First-principles data

When a Re(Zr) center in zirconium oxide (ZrO2) (P4_2/nmc, no. 137) is calculated with DD-RSH-CAM, the highest stable charge is 3 e and the lowest stable charge is -1 e.

We ran DD-RSH-CAM on P on O's site in HfO2 (Pca21) (on the 4a site with 3 Hf + 1 O neighbours at a mean 2.21 Å) (remark: this method missed its lab check) and found that its highest stable charge is 7 e and its lowest stable charge is -1 e.

We ran DD-RSH-CAM on a Zn(i) center in tungstic oxide (WO3) (P2_1/c, no. 14) (remark: a lower state may be missing; a further charge may be stable; this method missed its lab check) and found that its highest stable charge is 2 e and its lowest stable charge is 0.00 e.

We ran DD-RSH-CAM on a Si(Se) center in 2H-tungsten(IV) selenide and found that its highest stable charge is 0.00 e.

We ran HSE06 on Pt on C's site in 3C-SiC (F-43m) and found that its highest stable charge is 2 e and its lowest stable charge is 0.00 e.

When a Be(W) center in tungstenite (tungsten disulphide) (P6_3/mmc, no. 194) is calculated with r2SCAN+rVV10 with HSE06 band edges, the highest stable charge is 0.00 e.

We ran DD-RSH-CAM on O on C's site in C (Fd-3m) and found that its highest stable charge is 2 e.

When an Al(i) center in hexagonal molybdenum(IV) telluride is calculated with DD-RSH-CAM (remark: a lower state may be missing; a further charge may be stable; a charge may not be stable; this method missed its lab check), the highest stable charge is 2 e.

We ran HSE06 on a Sb(Cd) center in wurtzite cadmium(II) selenide (P6_3mc, no. 186) (remark: a further charge may be stable; a charge may not be stable) and found that its highest stable charge is 2 e.

When a Ru(Ga) center in gallium(III) antimonide-I is calculated with HSE06, the highest stable charge is 1 e and the lowest stable charge is -1 e.

When interstitial Ni in rutile TiO2 (P42/mnm) is calculated with DD-RSH-CAM (remark: a lower state may be missing; a further charge may be stable; this method missed its lab check), the highest stable charge is 4 e and the lowest stable charge is 0.00 e.

We ran r2SCAN with HSE06 band edges on Bi on Al's site in wurtzite AlN (P63mc) and found that its highest stable charge is 2 e and its lowest stable charge is -2 e.